Au4Pd3Y (space group Immm), (100) surface plane, 9.9 Å thick film by DFT-PBEsol -> work function φ 4.54 eV
ZrHf2Ba2O8 (space group C2/m) by DFT-PBEsol -> E_f -3.43 eV per atom
GaPtZr4 (space group I422), Hf_Zr center, 1 out of 16 by DFT-PBEsol -> density of states within about 0.4 eV of the Fermi energy 1.057 states/eV per atom
Pt2Mg5Ba (space group Immm), (010) surface plane, 8.2 Å thick film by HSE12s -> theoretical energy band gap 0.00 eV
YNaSSe (space group R3m), (11-20) surface plane, 4.0 Å thick film by DFT-r2SCAN -> electron affinity 2.44 eV
CuAuTiHf (space group P4mm), (110) surface plane, 6.9 Å thick film by HISS -> theoretical energy band gap 0.00 eV
LuYLa2O6 (space group R3) by SCAN -> effective mass of electrons 0.58 m₀
K2SBrCl5 (space group I4mm) by DFT-PBEsol -> E_f -1.05 eV per atom
InRuMg2 (space group P63/mmc) by MACE-MPA-0 (machine-learned potential) -> bulk elastic modulus 71 GPa
kusachiite (CuBi2O4), Zn_Bi center, 1 out of 8 by DFT-r2SCAN (remark: not the ground state) -> theoretical E_LUMO − E_HOMO 0.000 eV
H6Cu3NiO6Cl2 (space group R-3m), neutral O interstitial, 36-atom cell by DFT (LDA) -> net spin magnetisation per cell 2.023 μB, maximum local spin moment 1.353 μB
RhSn2 (space group I4/mcm), Nb substituting for Rh, 1 in 8 by AM05 -> substitution energy 1.32 eV
NiNbGe (space group Pnma), (100) surface plane, 12.5 Å thick film by vdW-DF3-opt1 -> work function φ 4.94 eV
wakefieldite (VYO4), Rh_Y center, 1 out of 6 by DFT (LDA) -> theoretical E_LUMO − E_HOMO 0.434 eV
Nb2AlTiC4 (space group C2/m), (010) surface plane, 6.2 Å thick film by HSE12s -> density of states within about 0.2 eV of the Fermi energy 0.270 states/eV per atom
Ag5Al2 (space group R-3m), (10-11) surface, 10.0 Å film by vdW-DF3-opt1 (remark: doubtful: it includes the strain energy of another functional's geometry) -> surface energy γ 1.15 J m-2
Hg3Cd3S5Te (space group P3m1), V_Cd[0] center (site 2 of 3), calculated in a cell of 36 atoms by DFT-r2SCAN -> average outward relaxation of the first-neighbor shell around the defect -0.090 Å, maximum displacement of a host atom from its unrelaxed position 0.276 Å
Hg2Ca (space group P6/mmm), (11-20) surface plane, 12.2 Å thick film by DFT-r2SCAN -> avg. NN distance rNN 3.012 Å, film thickness t from the outermost nuclear positions 10.28 Å, shortest interatomic distance 2.853 Å
Ga4CaO7 (space group C2/c), Mo_Ga center (site 2 of 2), 1 out of 16 by DFT-r2SCAN -> net spin magnetisation per cell 1 μB
Sr6RhPt (space group P-31c) by r2SCAN+SOC -> density of states within about 0.4 eV of the Fermi energy 0.601 states/eV per atom
Pd2MgSr (space group R-3m) by DFT (LDA) (remark: doubtful: it includes the strain energy of another functional's geometry) -> E_f -0.58 eV per atom
Rb5H3Cl2 (space group C2/m), (100) surface plane, 6.2 Å thick film by r2SCAN+D3(BJ)-ATM+SOC -> valence band maximum below the vacuum level 3.62 eV
Pt2GdGe2 (space group P4/nmm), (100) surface plane, 4.3 Å thick film by DFT-HSE06 (remark: doubtful: it includes the strain energy of another functional's geometry) -> surface energy γ 1.13 J m-2
Mg3Ca (space group P63/mmc), (10-10) surface plane, 11.7 Å thick film by DFT-PBEsol -> surface energy γ 0.64 J m-2
Nb3HfV2GeSi2 (space group Amm2) by SevenNet-l3i5 (machine-learned potential) -> bulk elastic modulus 157 GPa
AgPdCa4 (space group P4/mcc), Zn_Pd center, 1 out of 4 by AM05 -> density of states within about 0.4 eV of the Fermi energy 0.716 states/eV per atom
Bi2Mg2Ba (space group I4/mmm), V_Mg[0] center, 45-atom cell, chemical potentials of the pure elements by PBEsol+D3(BJ) (remark: doubtful: it includes the strain energy of another functional's geometry) -> energy of formation 1.59 eV
Mo8W3Ta (space group Immm), (001) surface plane, 14.2 Å thick film by DFT-PBEsol -> theoretical energy band gap 0.00 eV
Sb2S2Te (space group R-3m), sheet, 3 layers by rev-vdW-DF2 -> electron affinity 5.12 eV
VTiZrN4 (space group Cmc21) by DFT-PBEsol -> density of states within about 0.4 eV of the Fermi energy 0.315 states/eV per atom
GaAl3As3Sb (space group Cm) by MACE-MPA-0 (machine-learned potential) -> average volume per atom 24.9 Å³/atom
Cu5Pd5B2 (space group F-43m), O_i[0] center, calculated in a cell of 24 atoms by HISS -> density of states within about 0.4 eV of the Fermi energy 0.220 states/eV per atom